Simulation summary

rutile (TiO$_2$), Re-on-Ti substitution, charge 0, spin 3/2, about D2h symmetry, nucleus: Ti with 6 O at 1.93 to 1.99 Å, 3.58 Å from the atom with the most spin, mean of 4 alike by r²SCAN on HSE06 geometries (remark: hardly checked against measurements for such a metal; much of the isotropic part may be the PAW potential's error; the orbital term is left out, and may be large; in a test radical the isotropic part was over 25% off the all-electron value) => isotropic hyperfine parameter a for ⁴⁷Ti -0.40 MHz